Calculations on the gas-phase dissociation AlMe3(SMe2) → AlMe3 + Me2S with r2SCAN-D4//ωB97X-D3(BJ) (remark: not checked against measurements) yield a ΔE_diss(0 K) of 0.76 eV.